Computed values

a-InGaZnO4 (cooling rate 3 K/ps), O atom (bonded to 2 Ga and 2 Zn; 3.70 Å from the defect) at interstitial H (charge +1; as a hydroxyl; nearest metals In at 2.3 Å, Zn at 2.4 Å, Zn at 2.4 Å, Ga at 2.7 Å and In at 2.8 Å) by LAK on r2SCAN geometries (remark: such values missed their lab check; a learned potential made the glass; includes a lasting rearrangement of the glass) => quadrupole coupling C_Q of ¹⁷O 5.77 MHz